DFT results

Task: estimate the PBEsol result for Y$_4$P$_4$TeSe$_3$ (Cm).
Answer: E$_{mix}$ (ref. YPSe and YPTe, both P21/m) 24.59 meV/atom